crystal & space group & theory & remark & electronic thermal conductivity by Wiedemann Franz at 300 K [W/(m K)] & bulk over shear modulus & longitudinal sound speed [km/s] & transverse sound speed [km/s] & mean sound speed [km/s] & Debye temperature [K] & minimum lattice thermal conductivity [W/(m K)] \\
\hline
ScCuAgIn & F-43m & r2SCAN & metallic, and in good metals electrons carry most of the heat & 42 & 2.79 & 4.39 & 2.16 & 2.43 & 278 & 0.71 \\
orthorhombic intermetallic Mg$_2$RuIn & Imm2, No. 44 & r2SCAN & metallic, and in good metals electrons carry most of the heat & 22 & 1.51 & 5.15 & 3.05 & 3.38 & 387 & 0.93 \\